Calculated properties

* reaction IrCp(CO)2* → Ir(cyclo[CCHCHCHCH])(CO)2* + H* on Ir(211) precovered with 1.6 (Cp) per nm², 1.82 nm² cell: rev-vdW-DF2 (remark: this method missed its lab check on clean surfaces' barriers) intrinsic activation energy of the surface step, from the adsorbed reactant 0.53 eV, transition-state energy referenced to the vapour-phase reactant -4.07 eV, transition-state energy relative to that on the clean surface, both referenced to the gas phase 0.10 eV